First-principles data

compound & space group & method & result \\
\hline
KCaNdCl6 & P-31c & r2SCAN+rVV10 shifted to the HSE06 gap & refractive index perpendicular to the c axis at 589 nm 1.68; refractive index along the c axis at 589 nm 1.65 \\
Cr$_{2}$TiTe$_{4}$ & Cm & DFT-r2SCAN & average volume of chromium atoms by Bader partitioning 13.0 Å^3; average volume of titanium atoms by Bader partitioning 11.7 Å^3; average volume of tellurium atoms by Bader partitioning 34.9 Å^3 \\
Sc5Pd6Ag & Immm & DFT-r2SCAN & plasma energy 4.74 eV; RMS Fermi velocity 4.99 ×10⁵ m/s; electrical resistivity times electron MFP 11.6 ×10⁻¹⁶ Ω m²; plasma frequency along the direction where it is lowest 4.54 eV; ħω_p (max) 4.86 eV; best-axis ρλ 11.1 ×10⁻¹⁶ Ω m² \\
Sc$_{2}$HfNi & Cmcm & DFT-r2SCAN & per-atom electron population of the occupied Sc(3d) states 1.8; DOS-weighted average of E − E$_{F}$ over occupied Sc 3d states -1.44 eV; per-atom electron population of the occupied Hf(5d) states 3.2; DOS-weighted average of E − E$_{F}$ over occupied Hf 5d states -1.53 eV; per-atom electron population of the occupied Ni(3d) states 8.8; DOS-weighted average of E − E$_{F}$ over occupied Ni 3d states -2.43 eV \\
CsRb$_{2}$AuO & P4/mmm & r2SCAN+rVV10 & ε″ (interband, 3 eV) 0.85; ε″ (interband, 5 eV) 5.2 \\
Rb$_{3}$Mg$_{2}$SnBr$_{9}$ & P-3m1 & DFT-HSE06 & calculated E$_{g}$ 3.09 eV \\
Zn$_{2}$In$_{2}$S$_{5}$ & P6$_{3}$mc & r2SCAN+rVV10 & energy separation between the two highest valence bands 0.00 eV \\
Li$_{2}$MnSiSe$_{4}$ & Pmn2$_{1}$ & DFT-r2SCAN & m$_{e}$* along a 0.99 m_0; electron mass parallel to the b-axis 2.5 m_0; effective mass of electrons along the crystallographic c axis 4.2 m_0 \\
EuPt$_{2}$H$_{6}$ & P4/mmm & DFT-r2SCAN & unscreened Drude ħω_p 5.53 eV; minimum unscreened plasma energy over polarizations 5.10 eV; energy of the lowest plasmon mode 3.06 eV; transparency bandwidth above the plasmon resonance 0.00 eV; plasmonic figure of merit −ε′/ε″ at 633 nm 3.1; solar absorptance of an opaque sample 20 % \\
Dy$_{8}$Rh$_{5}$C$_{12}$ & C2/m & DFT-r2SCAN & average volume of dysprosium atoms by Bader partitioning 15.0 Å^3; average volume of rhodium atoms by Bader partitioning 20.0 Å^3; average volume of carbon atoms by Bader partitioning 11.9 Å^3 \\
C$_{5}$H$_{7}$Cl$_{3}$N$_{2}$O & P2$_{1}$/c & r2SCAN+rVV10 & density of states effective mass for electrons 5.8 m_0; effective DOS N$_{c}$ (T = 300 K) 3.5e+20 cm⁻³; splitting between the lowest and second-lowest conduction bands 0.00 eV; hole effective mass m$_{p}$* 3.5 m_0; effective hole mass for density of states calculations 4.9 m_0; VB effective density of states at 300 K 2.8e+20 cm⁻³ \\
Sc2Pt4ZnSi3 & P-4m2 & DFT-r2SCAN & ε″ (interband, 3 eV) 12; ε″ (interband, 5 eV) 7.1 \\
PdPt$_{12}$Cu$_{3}$ & P4/mmm & DFT-r2SCAN & real part of the relative permittivity at 633 nm -21; absorptive part ε$_{2}$ of the complex permittivity for 633 nm light 22 \\
Ca$_{2}$WO$_{5}$ & Pnma & DFT-r2SCAN & calculated min. direct gap 3.19 eV; calculated E$_{g}$ (with SOC) 3.11 eV \\
Ti$_{3}$NiRhIrGa$_{3}$ & P-6 & DFT-r2SCAN & plasma energy 1.45 eV; RMS Fermi velocity 2.54 ×10⁵ m/s; electrical resistivity times electron MFP 60.0 ×10⁻¹⁶ Ω m²; plasma frequency along the direction where it is lowest 0.88 eV; ħω_p (max) 2.19 eV; best-axis ρλ 27.5 ×10⁻¹⁶ Ω m² \\
Rb$_{2}$Cu$_{2}$CrS$_{4}$ & P4$_{2}$/mcm & DFT-r2SCAN & unsigned quadrupole coupling constant (QCC) of Cu 10.2 MHz; highest ν$_{NQR}$(Cu) 5.14 MHz; zz component of the Cr electric-field-gradient tensor in its principal axis system 0.79 ×10²¹ V/m²; η$_{Q}$(Cr) 0.00; unsigned quadrupole coupling constant (QCC) of Cr 2.85 MHz; highest ν$_{NQR}$(Cr) 1.43 MHz \\
La$_{3}$Ag$_{9}$Zn$_{2}$ & Immm & DFT-r2SCAN & plasma energy 3.45 eV; RMS Fermi velocity 4.27 ×10⁵ m/s; electrical resistivity times electron MFP 19.0 ×10⁻¹⁶ Ω m²; plasma frequency along the direction where it is lowest 2.90 eV; ħω_p (max) 4.18 eV; best-axis ρλ 13.5 ×10⁻¹⁶ Ω m² \\
Rb$_{4}$SrU$_{3}$O$_{12}$ & Im-3m & DFT-r2SCAN & volume 16.9 A^3/atom \\
SrCuSb$_{2}$ & P4/nmm & r2SCAN+rVV10 & ε″ (interband, 0.5 eV) 34; ε″ (interband, 0.75 eV) 28; ε″ (interband, 1 eV) 14; ε″ (interband, 1.25 eV) 7.1; ε″ (interband, 1.5 eV) 3.5; ε″ (interband, 2 eV) 4.3 \\
RbK3U2Te6 & C2/m & r2SCAN+rVV10 & magnitude of the U spin magnetic moment with spin-orbit coupling 2.09 Bohr magnetons; total spin magnetization with SOC 3.83 μB per formula unit \\
Ag$_{8}$Si & I4/mmm & DFT-r2SCAN & bulk resistivity times mean free path along the axis where the product is largest 14.6 ×10⁻¹⁶ Ω m² \\
CaIr$_{3}$Sn$_{7}$ & R-3c & DFT-r2SCAN & ε″ (interband, 0.5 eV) 23; ε″ (interband, 0.75 eV) 18; ε″ (interband, 1 eV) 24; ε″ (interband, 1.25 eV) 23; ε″ (interband, 1.5 eV) 23; ε″ (interband, 2 eV) 23 \\
C7H14CuN4S2 & P21 & r2SCAN+rVV10 & 11 component of the elastic stiffness tensor in Voigt notation 23.9 GPa; 12 component of the elastic stiffness tensor in Voigt notation 9.7 GPa; 13 component of the elastic stiffness tensor in Voigt notation 8.4 GPa; 22 component of the elastic stiffness tensor in Voigt notation 19.4 GPa; 23 component of the elastic stiffness tensor in Voigt notation 9.6 GPa; 33 component of the elastic stiffness tensor in Voigt notation 25.7 GPa \\
Sr$_{3}$GeCl$_{2}$ & Immm & r2SCAN+rVV10 & average Sr Bader charge 1.42 e; average Ge Bader charge -2.39 e; average Cl Bader charge -0.94 e \\